Crystal  System  Theory  Remark  (+4/+3) charge transition level above the VBM of amorphous InGaZnO4 [eV]
C on O's site with added H near the interface of amorphous SiO2 on amorphous InGaZnO4 (model 2)  6.6 Å into the amorphous InGaZnO4 from interface 1  DFT-HSE06  one site in one model; one charge is only metastable; the defect moves or rebonds away from this site; a nearby site is lower; a lower state of another sort isn't counted; includes a wider rearrangement of the stack; an unsure charge correction; its depth differs with its charge; this method missed its lab check  6.33